First-principles data

Formula & Symmetry & System & Theory & Remark & Result \\
\hline
PbCaZr2O6 & P4/mmm & - & DFT (PBEsol) & doubtful: it includes the strain energy of another functional's geometry & E$_f$ -2.96 eV per atom \\
ordered LiTa$_{0.5}$Nb$_{0.5}$O$_3$ & No. 148 & -1.5% (0001) biaxial strain & MACE-MPA-0 (machine-learned potential) & - & lowest optical-branch frequency at the BZ center (negative for an imaginary mode) -112.6 cm-1 \\